Crystal	Symmetry	System	Functional	Remark	Result
hydroxylated (1̄11) face of monoclinic-phase HfO₂ bearing 2.3 terminal and 2.3 bridging OH groups per square nanometer	-	O atom (bonded to C, and to Hf of the surface; accepting an H bond from O) of intact adsorbed 2,2,6,6-tetramethyl-3,5-heptanedione (enol), adsorption density 0.57 nm⁻²	r²SCAN ΔSCF on r²SCAN+rVV10 geometries	not checked against measurements; at best metastable, as a reacted form is lower	core-level O 1s binding-energy shift (relative to O bonded to C in gaseous Hthd) 0.39 eV; initial-state part of the O 1s shift (relative to O bonded to C in gaseous Hthd) 1.54 eV; final-state (screening) part of the O 1s shift (relative to O bonded to C in gaseous Hthd) -1.15 eV
alpha-aluminum(III) oxide	R3̄c	zinc–copper complex (Zn_{Al}–Cuᵢ), most stable configuration of each charge state	HSE06 hybrid DFT	the supercell may bias an open shell's anisotropy; not checked against measurements	sensitivity of the defect formation energy to biaxial tensile strain in the (001) plane, charge state +1, electron chemical potential at the VBM -142 meV/%; lowest slope of formation energy vs. tensile strain among defect orientations, uniaxial stress along [100], charge +1, Fermi level at the valence band maximum -81 meV/%; maximum strain derivative of the defect formation energy over orientations, uniaxial tension along [100], charge state +1, Fermi level at the VBM -31 meV/%